Computed values

compound, symmetry, case, method, remark, "ordinary R_H (B ∥ a, B → 0, 295 K) [×10⁻¹⁰ m³/C]", low-field ordinary Hall coefficient R_H at 295 K for B ∥ c [×10⁻¹⁰ m³/C], "ordinary Hall coefficient R_0 in the weak-field limit at 295 K, averaged over directions (negative for electron-like carriers) [×10⁻¹⁰ m³/C]"
CaGa₄, "I4/mmm, tetragonal", after r2SCAN structural relaxation, LAK + Boltzmann transport with a constant relaxation time, the same calculation in r2SCAN missed its lab check on Hall coefficients for a constant mean free path; so anisotropic that a polycrystal's value can lie far from the mean, 2.48, 4.26, 3.08
LiRh₂Si₂, "P4/mbm, tetragonal", after r2SCAN structural relaxation, r2SCAN + spin-orbit coupling + Boltzmann transport with a constant relaxation time, the same calculation in r2SCAN missed its lab check on Hall coefficients for a constant mean free path; the mean Hall coefficient's sign depends on the scattering that is assumed, 0.612, -6.66, -1.81